{"compound": "Hf2TaTiO8", "space_group": "P-4m2, tetragonal", "method": "MACE-MPA-0 (machine-learned potential)", "lowest optical phonon frequency at Γ (imaginary shown as negative) [cm⁻¹]": -130.0}
{"compound": "Fe2CoMnB2", "space_group": "Fmm2", "method": "LDA", "formation energy from the elements [eV per atom]": -0.40}
{"compound": "CaSrSn2O6", "space_group": "P4/mmm, tetragonal", "method": "PBE", "formation energy from the elements [eV per atom]": -2.10}
{"compound": "CeHf3Si4", "space_group": "Pm", "system": "+1% uniaxial strain along [100], other dimensions held", "method": "PBEsol", "energy relative to the unstrained structure [meV/atom]": 1.406, "uniaxial stress (tension positive) [GPa]": 2.556}
{"compound": "Sr2HfSnO6", "space_group": "I4/m, tetragonal", "method": "WC", "remark": "doubtful", "direction-averaged hole mass m_h (harmonic mean) [m_e]": 2.241}
{"compound": "Hf2Ti3N5", "space_group": "C2/m, monoclinic", "method": "r2SCAN", "shortest Hf–neighbor distance in the first coordination shell [Å]": 2.142, "maximum distance from Hf to its first-shell neighbors [Å]": 2.256}
{"compound": "SnC3", "space_group": "P-4m2, tetragonal", "method": "SCAN", "volume per atom [Å³ per atom]": 10.3}
{"compound": "Na4MoWO8", "space_group": "F-43m, cubic", "system": "uniaxial strain ε = -1.2% along [110]", "method": "r2SCAN", "mass density [g/cm3]": 4.473, "nearest-neighbor distance averaged over all atoms [Å]": 1.948, "shortest Mo–neighbor distance in the first coordination shell [Å]": 1.776, "maximum distance from Mo to its first-shell neighbors [Å]": 1.777, "mean ε_trans [%]": 0.338}
{"compound": "Ti3Ta2", "space_group": "P3m1", "method": "PET-OMAD-S (machine-learned potential)", "volume per atom [Å³ per atom]": 17.3}
{"compound": "trivanadium tetrasulfide", "space_group": "C2/m, monoclinic", "method": "LDA", "magnetic moment [Bohr magnetons per atom]": 0.21}
{"compound": "Ge3SiO8", "space_group": "C2", "system": "-1% biaxial strain in the (001) plane", "method": "r2SCAN", "electron effective mass m* [m_e]": 0.49}
{"compound": "CaIn2P2", "space_group": "P63/mmc", "method": "PET-MAD-S 1.6 (machine-learned potential)", "lowest optical phonon frequency at Γ (imaginary shown as negative) [cm⁻¹]": 37.31}
{"compound": "tetragonal tungsten trioxide", "space_group": "P4/ncc, tetragonal", "system": "under biaxial strain of +3.6% in the (001) plane, other dimensions fixed", "method": "WC", "remark": "doubtful", "electron effective mass m* [m_e]": 0.23, "experiment": "unstrained WO3 (P21/c): electron mass = 0.9 m_e (298 K, approximate value)"}
{"compound": "MoReS3Se", "space_group": "P3m1, trigonal", "method": "LDA", "magnetic moment [Bohr magnetons per atom]": 0.00}
{"compound": "Na6ZnGe2", "space_group": "C2/m, monoclinic", "method": "PBEsol", "formation energy from the elements [eV per atom]": -0.09}
{"compound": "ZrNb2CN2", "space_group": "P3m1, trigonal", "method": "r2SCAN", "formation energy from the elements [eV per atom]": -1.20}